Calculated properties

Formula & Case & Theory & Remark & Gain of s electrons in the atom's sphere (relative to the same atom without the defect) \\
\hline
low-density a-InGaZnO₄ model with ρ = 4.75 g·cm⁻³ & Ga atom (with a share of the trapped electrons; neighbours O at 1.77, 1.83 and 1.84 Å; nearest metal Zn at 2.75 Å; 1.71 Å from the defect) at an O vacancy (charge 0; the missing O was bonded to 1 In, 1 Ga and 1 Zn; nearest metals In at 1.6 Å, Ga at 1.7 Å, Zn at 1.8 Å, In at 3.7 Å and Zn at 4.0 Å) & DFT (r2SCAN) & a learned potential made the glass & 0.05 \\